Computed values

Formula  Case  Theory  Remark  Mean ICOHP per H-N bond, added H with 1 N neighbors [eV]  Average H–N ICOBI of added H atoms coordinated to 1 N
GaN(10-10) passivated by one OH on each outermost Ga and one H on each outermost N, with 1.0 HF per nm² adsorbed  0.99 nm² cell  r2SCAN+rVV10  a rebuilt layer, which a real surface needn't reach; from a provisional projection  -8.80  0.89